Calculated properties

ordered Sn$_{0.5}$Si$_{0.5}$O$_2$ in P-3m1, no. 164; RPBE; volume per atom 22.6 A^3/atom
Li$_6$SiWTe$_8$ in P-42m, no. 111, +1.6% biaxial strain in (001), no Poisson relaxation; PET-MAD-S 1.6 (machine-learned potential); elastic strain energy 0.980 meV/atom; average in-plane stress (σ$_{xx}$ + σ$_{yy}$)/2 (tensile > 0) 0.270 GPa
Pd$_6$PtFe$_7$ in P4/mmm, no. 123, (001) plane strained biaxially by +0.75%; GGA-PBEsol; (001) out-of-plane strain -0.765 %
ScAgF$_4$ in R-3m, no. 166; SevenNet-0 (machine-learned potential); bulk modulus K 73 GPa
PbGeO$_3$ in Pm-3m, no. 221, under uniaxial strain of -2% in the [001] direction; SCAN (remark: doubtful: so small a gap may close between the k-points); theoretical E$_{gap}$ 0.04 eV [measured: PbGeO3 (phase not stated): optical gap 3.94 eV (powder, nanostructure, flower-like microstructures of nanorods 100-300 nm wide, optical absorption edge)]
ordered Sn$_{0.125}$Ge$_{0.875}$Se in Cm, no. 8, (001) plane strained biaxially by +1.6%; rVV10 (remark: doubtful); electron band mass 0.31 m₀
HgBaGeSe$_4$ in Ama2, no. 40, applied [001]–[010] shear of +5.4%; r²SCAN; mean nearest-neighbour (NN) spacing 2.529 Å; min. Se–1NN distance 2.319 Å; longest Se bond length in the first coordination shell 2.583 Å
NbW in Cmmm, no. 65; r²SCAN; volume per atom 16.8 A^3/atom